Within ωB97M-V/SMD//B3LYP-D4, the Si-C bond-breaking step in wet etching of low-k SiCOH (modeled by the Si(OH)3-CH3 cluster) by aqueous OH⁻ (no further explicit waters, etchant at 1 mol/L, associative path) (remark: this method missed its lab check; B3LYP-D4 and ωB97M-V disagree, so the saddle may be misplaced; with so few waters the barrier may be far off) is found to have a gas-phase electronic contribution to the activation free energy at 25 °C of 62.8 kJ mol⁻¹, an implicit-solvent correction to the activation free energy at 25 °C of 49.6 kJ mol⁻¹, a zero-point energy contribution to the Gibbs free energy of activation at 25 °C of -5.8 kJ mol⁻¹, a ΔH_therm contribution to ΔG‡(25 °C) of -3.0 kJ mol⁻¹ and an activation entropy term −TΔS‡ at 25 °C of 7.7 kJ mol⁻¹. Within ωB97M-V/SMD//B3LYP-D4, the TaO(OH)2-NHTaO(OH)2 + HCl reaction in water (Ta–N cleavage, cluster model of an oxidized Ta nitride surface) (microsolvated by 3 additional H2O, c(preassociated etchant) = 1 mol/L, entering ligand first adds to the metal center) (remark: this method missed its lab check; the metal has fewer neighbors than in many solids, so may react far more easily than its film; the metal may hold too few waters; ωB97M-V's barriers on metals are below measured ones; forms with a further bridge, which can be much lower, were left out) is found to have a gas-phase electronic contribution to the activation free energy at 25 °C of 66.2 kJ mol⁻¹, an implicit-solvent correction to the activation free energy at 25 °C of -9.8 kJ mol⁻¹, a zero-point energy contribution to the Gibbs free energy of activation at 25 °C of -6.7 kJ mol⁻¹, a ΔH_therm contribution to ΔG‡(25 °C) of 1.0 kJ mol⁻¹ and an activation entropy term −TΔS‡ at 25 °C of -4.2 kJ mol⁻¹.